* oxygen vacancy near the SiO2/Si(001) interface, 1.3 Å into the amorphous SiO2 from interface 1, total charge 0, reaction: Si-Si + HF → Si-F + H-Si: HSE06 + transition-state theory with a kT/h prefactor (remark: one path at one site in one model; not checked against measurements) log10(k_f/s⁻¹) with zero-point energy correction at 125 °C -4.7, log10(k_f/s⁻¹) with zero-point energy correction at 400 °C 2.7, decadic logarithm of the ZPVE-corrected rate constant of the reverse reaction in s⁻¹ at 125 °C -23.3, decadic logarithm of the ZPVE-corrected rate constant of the reverse reaction in s⁻¹ at 400 °C -8.3
* C_3≡Si• defect near the interface of SiO2 on the polar faces of 4H-SiC, 0.8 Å into the 4H-SiC from interface 1, the Si face, (0001), of 4H-SiC against SiO2, total charge 0, reaction: Si-F + H2O → Si-OH + HF: RPBE + transition-state theory with a kT/h prefactor (remark: one path at one site in one model; not checked against measurements) log10(k_f/s⁻¹) with zero-point energy correction at 125 °C -18.5, log10(k_f/s⁻¹) with zero-point energy correction at 400 °C -5.4, decadic logarithm of the ZPVE-corrected rate constant of the reverse reaction in s⁻¹ at 125 °C -14.5, decadic logarithm of the ZPVE-corrected rate constant of the reverse reaction in s⁻¹ at 400 °C -3.1